Computed values

tetragonal YAg₈Al₄ [I4/mmm] was studied in r2SCAN, where its reflectivity at 450 nm equals 54 %, its reflectivity at 550 nm equals 55 %, its reflectivity at 633 nm equals 67 % and its reflectivity at 650 nm equals 68 %.
Within r2SCAN, tetragonal TiNi₂ZnAl₄ [I4/mmm] is found to have a Ni quadrupolar coupling constant CQ (absolute value) of 6.35 MHz, a highest pure quadrupole resonance frequency of nickel of 3.17 MHz, an EFG tensor eigenvalue Vzz for Zn of 4.77 ×10²¹ V/m², a ηQ(Zn) of 0.00, a Zn quadrupolar coupling constant CQ (absolute value) of 14.1 MHz and a highest pure quadrupole resonance frequency of zinc of 4.22 MHz.
tetragonal K₂C₂ [I4₁/acd] was studied in r2SCAN, where its basal-plane hole effective mass equals 9.2 m0 and its hole eff. mass (c direction) equals 7.0 m0.
Within r2SCAN+rVV10, triclinic C₁₆H₁₁Cl₄CsO₆ [P1̄] is found to have an average Bader volume per Cs atom of 35.3 Å³, an average Bader volume per H atom of 5.8 Å³, an average Bader volume per C atom of 8.9 Å³, an average Bader volume per O atom of 15.5 Å³ and an average Bader volume per Cl atom of 31.0 Å³.
Within r2SCAN, tetragonal Sc₉HfIn₂ [P4/mmm] is found to have a Sc 3d orbital occupancy per atom of 1.8, a normalized first moment of the occupied Sc 3d projected density of states about EF of -0.99 eV, a Hf 5d orbital occupancy per atom of 3.2, a normalized first moment of the occupied Hf 5d projected density of states about EF of -0.90 eV, an In 5s orbital occupancy per atom of 1.3 and a normalized first moment of the occupied In 5s projected density of states about EF of -5.83 eV.
Within r2SCAN+rVV10, monoclinic C₁₆H₁₆N₂O₂S₂ [C2/c] is found to have a mh* at 2° from [101̄] of 4.3 m0.
Within r2SCAN, monoclinic VPt₈Ga₂ [C2/m] is found to have an orbital-resolved DOS at EF for V 3d (eV⁻¹ per V atom) of 1.28, an orbital-resolved DOS at EF for Pt 5d (eV⁻¹ per Pt atom) of 0.79, an orbital-resolved DOS at EF for Ga 4s (eV⁻¹ per Ga atom) of 0.079 and an orbital-resolved DOS at EF for Ga 4p (eV⁻¹ per Ga atom) of 0.23.
Within r2SCAN+rVV10, orthorhombic SeBr₃Cl [Pmn2₁] is found to have a distance between the nearest selenium and chlorine atoms of 2.21 angstrom, a distance between the nearest selenium and bromine atoms of 2.40 angstrom and a shortest Br–Br distance of 2.86 angstrom.
orthorhombic BiMn₂O₂(PO₄) [Pnma] was studied in r2SCAN+U shifted to the HSE06 gap, where its refractive index na at 589 nm equals 1.91, its RI at 589 nm (along b) equals 1.98 and its index of refraction along c at a wavelength of 589 nm equals 1.97.
Ba2GaAlTe5 [Cmc21] was studied in r2SCAN+rVV10, where its EFG tensor eigenvalue Vzz for Ga equals 2.91 ×10²¹ V/m², its ηQ(Ga) equals 0.64, its Ga quadrupolar coupling constant CQ (absolute value) equals 12.1 MHz, its highest pure quadrupole resonance frequency of gallium equals 6.42 MHz, its EFG tensor eigenvalue Vzz for Al equals 0.72 ×10²¹ V/m² and its ηQ(Al) equals 0.98.
Within r2SCAN, Zr5In2Ge2 [Cmce] is found to have an interband imaginary permittivity ε″ at 3 eV of 15 and an interband imaginary permittivity ε″ at 5 eV of 9.7.
Within r2SCAN, tetragonal Mn₃Ge [I4mm] is found to have an average Bader volume per Mn atom of 12.5 Å³ and an average Bader volume per Ge atom of 17.7 Å³.
Na3Y2BiSe6 [C2/m] was studied in r2SCAN+rVV10, where its volume per atom equals 25.6 Å^3/atom.
Within r2SCAN, monoclinic CsK₂(CO₃)₂ [C2/m] is found to have an O 2p orbital occupancy per atom of 4.7 and a normalized first moment of the occupied O 2p projected density of states about EF of -3.16 eV.
Within r2SCAN, trigonal CsBiZnF₆ [P3̄1c] is found to have an effective mass of conduction electrons within the a–b plane of 1.0 m0 and an electron effective mass along the c axis of 1.3 m0.
Within r2SCAN+U, Na2Mn(CO3)2 [R-3] is found to have a maximum sphere-projected spin moment of 4.28 μB.